Compound, Case, Theory, Remark, Mean harmonic wavenumber weighted by IR intensity [1/cm]
"hydroxylated α-cristobalite SiO₂(101) (single silanols, 4.9 OH/nm²)", "band of the bend of CH bonded to two C and Hf (the 6th highest in wavenumber of 6 such; 6 modes per cell) at the reacting site after the step O-H* + HfCp2Cl2 → O-Hf(C5H5)2Cl* + HCl, 1.6 nm² cell", rev-vdW-DF2, such values missed their lab check in r2SCAN+rVV10; the product may have lower forms, 814